zinc substituting for aluminum near the interface of amorphous Al2O3 on amorphous InGa3Zn2O8, d = 1.5 Å from interface 1 into a-Al2O3, local coordination 4 × O | DFT (r2SCAN) (remark: one site in one model; shallow levels aren't counted) | equilibrium charge state over the entire bandgap of amorphous InGa3Zn2O8: -1 e